When thermal ALD of Ti5Si3 on Si/Ti-terminated Ti5Si3(0001) from Ti(CH3)2Cp2, then Si2Cl6, then H2 (doses: 10 Pa for 2 s then 100 Pa for 10 s then 100 Pa for 10 s, with 5 s purges) is calculated with a mean-field microkinetic model on rev-vdW-DF2 (worse than guessing on published processes) (remark: this model missed its lab check; the model has no sink for the precursor's carbon, so any that stays limits growth; some by-products' volatility is assumed; saturation is unsure, as dense layers rebuild the surface; no growth of Ti5Si3, with solid TiC favoured; that may be false, as this functional puts deposition too far uphill), the net Si growth per cycle (200 °C) is 0.00 atoms/nm² and the net Ti growth per cycle (200 °C) is -0.0069 atoms/nm².

When thermal ALD of TiSi on Si-terminated TiSi(210) (axes b < c < a) from Ti(N(CH3)2)3Cp, then SiHCl3, then H2 (doses: 10 Pa for 2 s then 100 Pa for 10 s then 100 Pa for 10 s, with 5 s purges) is calculated with a mean-field microkinetic model on r2SCAN+rVV10//rev-vdW-DF2 (worse than guessing on published processes) (remark: this model missed its lab check; the model has no sink for the precursor's carbon, so any that stays limits growth; some by-products' volatility is assumed; no growth of TiSi, with solid TiN favoured; that may be false, as this functional puts deposition too far uphill), the net Si growth per cycle (400 °C) is 0.016 atoms/nm² and the net Ti growth per cycle (400 °C) is 0.016 atoms/nm².